Simulation summary

Zn2SeTe in P3m1 by Stillinger-Weber (force field) -> Voigt–Reuss–Hill shear modulus 32.73 GPa, Hill-averaged Young's modulus 86.16 GPa, elastic tensor component C11 132.3 GPa, elastic tensor component C12 63.27 GPa, elastic tensor component C13 49.13 GPa, elastic tensor component C33 118.7 GPa